[r²SCAN+rVV10] shorted MIM capacitor with a wurtzite Al0.67Sc0.33N(0001) dielectric and Mo(110) electrodes, 8 cation planes thick, ordered alloy with zigzag chains of the rarer cation, bcc Mo strained to fit the film, single domain, with Ga in place of all the outermost cations at its top interface, polarized away from the top interface, at the interface that the polarization points away from (remark: not checked against measurements; an interface reacted): surface density of contacts between the film's N and the electrode's Mo = 25.3 per nm², length of the shortest contact between nitrogen in the film and molybdenum in the electrode = 1.99 Å, average contact length d_avg from nitrogen in the film to molybdenum in the electrode = 2.20 Å, surface density of contacts between the film's Ga and the electrode's Mo = 25.3 per nm², length of the shortest contact between gallium in the film and molybdenum in the electrode = 2.52 Å, average contact length d_avg from gallium in the film to molybdenum in the electrode = 2.91 Å